DFT results

- Y3Zn9Al2 (space group C2/m), Ge substituting for Al, 1 in 4: r2SCAN+SOC average DOS within approximately ±0.4 eV of the Fermi level 0.406 states/eV per atom
- CdTe₃Zn₂ (space group Cmc2₁, orthorhombic), neutral interstitial H atom, 36-atom cell: r2SCAN+D3(BJ) total spin moment per cell 1 Bohr magnetons, highest spin magnetic moment among all atomic sites 0.112 Bohr magnetons
- zinc hexafluorostannate (ZnSnF₆) (space group R-3, rhombohedral), (10-10) face, 6.0 Å film: HSE06 electron affinity χ 5.56 eV
- AsP₂Sb₃Sc₆ (space group C2/m, monoclinic): r2SCAN cell parameter a 6.825 Å, b lattice parameter 11.81 Å, unit-cell parameter c 6.986 Å
- AgLa₂NiZn (0 0 1) (space group P2₁/m, monoclinic), 20.7 Å film: r2SCAN WF 2.90 eV
- hexagonal uranium(V,VI) oxide, Hf-on-U substitution, 11.1% Hf: LDA+U total spin moment per cell 4 Bohr magnetons, highest spin magnetic moment among all atomic sites 0.818 Bohr magnetons
- AgCl₃Mg (10-10) (space group P-31m, trigonal), 5.7 Å film: r2SCAN average distance from each atom to its closest neighbor 2.377 Å, z_max − z_min of the slab's atomic positions 4.598 Å, shortest interatomic contact 2.308 Å
- Ni₉PdPt₂ (space group P4/mmm, tetragonal), neutral Pd vacancy, 48-atom cell, from the pure elements: PBEsol energy of formation 1.84 eV